First-principles data

adsorbed Mo(C6H6)2 on bare Mo(110), not dissociated, surface concentration 0.89E14 cm-2 by r2SCAN+rVV10 (remark: this method missed its lab check; partly dissociated, with a bond stretched by over 18%; at best metastable, as a reacted form is lower in r2SCAN+rVV10) => adsorption energy (negative if bound) -3.36 eV
NH3 adsorbed on diamond(100)-(2×1), with one H on each dimer atom, coverage 0.99 per nm², intact by r2SCAN+rVV10 (remark: not checked against measurements) => adsorption energy (negative if bound) -0.14 eV
MeNH2 adsorbed on fluorinated α-Al2O3(0001), with 15.3 bridging F per nm², not dissociated, surface concentration 0.73E14 cm-2 by HSE06-D3//r2SCAN+rVV10 (remark: not checked against measurements) => adsorption energy (negative if bound) -0.28 eV
SiCl4/anatase-TiO2(101), clean surface, not dissociated, surface concentration 0.86E14 cm-2 by RPA+rSE@PBEsol//r2SCAN+rVV10 (remark: not checked against measurements; at best metastable, as a reacted form is lower in r2SCAN+rVV10) => adsorption energy (negative if bound) -0.73 eV